Computed values

Calculations on intermetallic Zr$_4$Ag$_3$Pt$_5$Sn$_4$ (P-43m) with MS2 yield a calculated bandgap energy of 0.00 eV.
With LMBJ, we obtain for the calcium aluminum telluride CaAl$_2$Te$_4$ (I422) (biaxially strained by +3% in the (110) plane) a calculated bandgap energy of 1.80 eV.
With evGW0@PBEsol, we obtain for AsCl$_3$ (R-3) (at a pressure of 2 GPa) a calculated bandgap energy of 5.70 eV.
With revTPSS, we obtain for the magnesium indium telluride MgIn$_2$Te$_4$ (Ama2) a calculated bandgap energy of 0.72 eV.
Calculations on the magnesium molybdenum nitride MgMoN$_2$ (P6$_3$/mmc) (biaxially strained by +3% in the (0001) plane) with DFT (LDA) yield a calculated bandgap energy of 0.22 eV.
Calculations on Pb3SnS4 (Cmmm) (at 1.5 GPa) with DFT-PBEsol yield a calculated bandgap energy of 0.00 eV.
With hybrid DFT (HSE06), we obtain for the barium gallium niobium oxide Ba$_2$GaNbO$_6$ (P4/mmm) a calculated bandgap energy of 2.08 eV.
Calculations on intermetallic CoSnAl$_2$ (Cmcm) (lattice parameters set to CoGaAl$_2$ values) with HSE03 yield a calculated bandgap energy of 0.00 eV.